Ca2ScWO6 in P21/c, (001) surface, ending in 2 O over ScW, from the bulk band edges / hybrid DFT (HSE06) / ionization potential: 3.59 eV
InS in Pnnm, interstitial sulfur (S_i) diffusion, path: the easiest / HSE06 on a learned potential's paths / diffusion energy barrier: 1.04 eV
Ga2Al3O8 in C2/m, (111) surface, ending in O over O and Al / DFT (r2SCAN) / change in distance of the outermost O atoms from the slab midplane on relaxation: -0.09 Å
zincblende GaAs in F-43m, Mg_Ga–Mg_Ga / DFT (r2SCAN) / binding energy of the complex for (Mg_Ga-Mg_Ga)²⁻ from Mg_Ga⁻ + Mg_Ga⁻ (energy released on pairing): -0.28 eV